Computed values

| Formula | Symmetry | Method | Result |
|---|---|---|---|
| HfPdAgIn | F-43m | DFT-r2SCAN | 5d-projected electron count per Hf site in the occupied bands 3.0; mean energy of the filled hafnium 5d states measured from the Fermi level -2.53 eV; 4d-projected electron count per Pd site in the occupied bands 9.2; mean energy of the filled palladium 4d states measured from the Fermi level -3.51 eV; 4d-projected electron count per Ag site in the occupied bands 9.7; mean energy of the filled silver 4d states measured from the Fermi level -5.76 eV |
| Sc4SnCBi | Cmcm | DFT-r2SCAN | absorption cross section per unit volume of a small sphere in water from 400 to 700 nm 13 μm²/μm³; absorption cross section per unit volume of a small sphere in water from 700 to 1350 nm 5.4 μm²/μm³ |
| tetragonal spinel CuMn2O4 | - | DFT-HSE06 | calculated band gap 0.8 eV |
| VCoNiAl | F-43m | DFT-r2SCAN | DOS at the Fermi level 0.81 per eV per atom |
| ScRuRhIn | Pmmm | DFT-r2SCAN | shear elastic modulus 74.7 GPa; tensile modulus 195 GPa; Poisson's ratio 0.31; calculated density 9.27 g/cm³; B 167 GPa; elastic anisotropy (universal index) 0.14 |
| KSrBi | Pnma | r2SCAN+rVV10 | band gap pressure coefficient 80.8 meV/GPa; calculated volume deformation potential of the band gap aV -1.48 eV; calculated direct band gap deformation potential ∂Eg,dir/∂ln V -1.31 eV; B 18.3 GPa |
| FeCoAl2 | Pmma | DFT-r2SCAN | imaginary part of the interband dielectric function at 3 eV 10; imaginary part of the interband dielectric function at 5 eV 9.0 |
| Sc4Cr2Al3C3 | C2/c | DFT-r2SCAN | mean Bader charge on scandium atoms 1.55 e; mean Bader charge on chromium atoms 0.81 e; mean Bader charge on aluminum atoms -0.75 e; mean Bader charge on carbon atoms -1.86 e |
| La4ON3 | Cmmm | DFT-r2SCAN | mean Bader charge on lanthanum atoms 1.74 e; mean Bader charge on oxygen atoms -1.46 e; mean Bader charge on nitrogen atoms -1.84 e |
| NaMo(SO4)2 | P-3 | r2SCAN+U | E_form -1.8 eV per atom |
| LiTaSe3 | C2 | r2SCAN with spin–orbit coupling | valence-band spin splitting 84 meV; valence-band linear Rashba/Dresselhaus spin-splitting coefficient 0.63 eV Å; energy separation of the spin-split conduction bands 5 meV; spin-splitting strength α in the conduction band 0.06 eV Å |
| CaNiPN | P4/nmm | DFT-r2SCAN | mean Bader charge on calcium atoms 1.49 e; mean Bader charge on nickel atoms 0.04 e; mean Bader charge on phosphorus atoms 0.50 e; mean Bader charge on nitrogen atoms -2.03 e |
| C12H11Br2CuN3 | P21 | r2SCAN+rVV10 shifted to the HSE06 gap | static index of refraction (electronic only) 1.85; ε∞ 3.43; refractive index at 589 nm 1.91; Δn(λ → ∞) 0.369; birefringence at 589 nm 0.425; direct optical absorption onset E_onset at 1 μm⁻¹ 3.04 eV |
| BiMg2ScO6 | R3 | DFT-HSE06 | calculated direct band gap 3.64 eV; calculated band-gap energy (incl. SOC) 3.58 eV; calculated lowest direct bandgap including spin-orbit interaction 3.65 eV |
| Mn2Pd4AlSn | R-3m | DFT-r2SCAN | ⟨V_Bader⟩(Mn) 11.2 Å^3; ⟨V_Bader⟩(Pd) 19.1 Å^3; ⟨V_Bader⟩(Al) 7.4 Å^3; ⟨V_Bader⟩(Sn) 17.3 Å^3 |
| EuBi2 | I41/amd | r2SCAN+rVV10 | ⟨V_Bader⟩(Eu) 21.6 Å^3; ⟨V_Bader⟩(Bi) 36.1 Å^3 |
| Sr2NiRh4As3 | P-4m2 | DFT-r2SCAN | shear elastic modulus 46.3 GPa; tensile modulus 124 GPa; Poisson's ratio 0.34; calculated density 7.97 g/cm³; B 126 GPa; elastic anisotropy (universal index) 0.14 |
| Ca2ZrTiN4 | P2/m | DFT-r2SCAN | E_form -1.7 eV per atom |
| La3SiTe2 | Immm | r2SCAN+rVV10 | La 5d partial density of states at the Fermi level per eV per La atom 0.55; La 4f partial density of states at the Fermi level per eV per La atom 0.079; Si 3p partial density of states at the Fermi level per eV per Si atom 0.14; Te 5s partial density of states at the Fermi level per eV per Te atom 0.002; Te 5p partial density of states at the Fermi level per eV per Te atom 0.056 |
| LiLaSn2 | Cmcm | DFT-r2SCAN | La 5d partial density of states at the Fermi level per eV per La atom 0.41; La 4f partial density of states at the Fermi level per eV per La atom 0.098; Sn 5s partial density of states at the Fermi level per eV per Sn atom 0.032; Sn 5p partial density of states at the Fermi level per eV per Sn atom 0.20 |
| K2Cd2PoO6 | C2/m | DFT-r2SCAN | Vzz(K) -3.32 ×10²¹ V/m²; ηQ(K) 0.56; K quadrupolar coupling constant CQ (absolute value) 4.85 MHz; highest K NQR frequency 2.55 MHz; Vzz(Cd) 7.89 ×10²¹ V/m²; ηQ(Cd) 0.18 |
| SrYAuTeSe2 | Cmcm | r2SCAN+rVV10 | energy above the convex hull 110 meV per atom; cohesive energy 4.58 eV per atom; calculated density 6.66 g/cm³; DFT+SOC formation energy -1.570 eV per atom |
| La2Rh2Sn | C2/c | DFT-r2SCAN | wavelength of the reflectance dip 460 nm; reflectivity at the dip 48 % |
| LiAg5Cl6 | C2/m | DFT-r2SCAN | energy above the convex hull 11 meV per atom; cohesive energy 2.85 eV per atom; calculated density 5.07 g/cm³ |
| KRaBiTeO6 | P4/nmm | DFT-HSE06 | calculated direct band gap 3.77 eV; calculated band-gap energy (incl. SOC) 2.29 eV; calculated lowest direct bandgap including spin-orbit interaction 2.87 eV |
| Ca2MgAu3Ga4 | P-4m2 | DFT-r2SCAN | Drude plasma energy ħΩ_p 5.92 eV; root mean square (RMS) electron velocity on the Fermi surface 7.89 ×10⁵ m/s; resistivity–mean free path product (ρλ) 11.3 ×10⁻¹⁶ Ω m²; ωp,min 5.36 eV; ħω_p (max) 6.18 eV; figure of merit ρλ along the optimal transport axis 10.1 ×10⁻¹⁶ Ω m² |
| Ba2BiNbO6 | C2/m | DFT-r2SCAN | conduction-band density-of-states effective mass 0.66 m0; effective DOS Nc (T = 300 K) 1.4e+19 cm⁻³; energy separation to the next conduction band 0.21 eV; mh* 0.43 m0; hole DOS mass mdh 0.84 m0; hole effective density of states (Nv) at 300 K 1.9e+19 cm⁻³ |
| C20H11N3 | P-1 | r2SCAN+rVV10 | hole effective mass at 15° from the normal to the ac plane 3.3 m0; mh* (9° from a) 6.0 m0; effective mass of holes at 5° to the ab-plane normal 19 m0 |
| ScRh3Zn2 | P-3m1 | DFT-r2SCAN | real dielectric function ε1(633 nm) -3.1; imaginary part of the dielectric constant at a wavelength of 633 nm 19 |
| Sc4RhIr3 | I4/mmm | DFT-r2SCAN | imaginary part of the interband dielectric function at 3 eV 6.3; imaginary part of the interband dielectric function at 5 eV 20 |
| MgHfIrIn | P4mm | DFT-r2SCAN | bulk modulus 87 GPa |
| Cs2Yb2BiAs | P4mm | r2SCAN+rVV10 | minimum Yb–As interatomic distance 2.95 Å; minimum Yb–Bi interatomic distance 3.18 Å; minimum Cs–Bi interatomic distance 3.83 Å; minimum Cs–As interatomic distance 3.90 Å |